DFT results

Compound & Space group & Theory & Largest atomic moment [μB] & Magnetisation [T] & Size of the spin polarisation at Fermi level [%] & Lead of parallel spins over the best other order [meV per magnetic atom] & experimental value \\
\hline
Fe3Ni2 & I4/mmm & r2SCAN meta-GGA & 2.96 & 2.02 & 60 & 63 & Fe0.6Ni0.4 (alloy, Fm-3m): ordered moment = 2.44 μB (polycrystal, for Fe, 298 K, disordered, neutron scattering); Fe0.6Ni0.4 (alloy, L1_0, P4/mmm): saturation magnetisation = 1.847 T (film) \\
RbBaMn4As4 & P4/mmm, No. 123 & r2SCAN meta-GGA & 3.86 & 0.00 & 0.00 & -304 & - \\
Zr3BiTe & P4/nmm, No. 129 & r2SCAN+rVV10 & 0.53 & 0.00 & 0.00 & -14 & - \\
full-Heusler Ni2MnSn & - & r2SCAN meta-GGA & 3.84 & 0.95 & 22 & 83 & saturation magnetisation = 0.754 T (full Heusler, approximate value) \\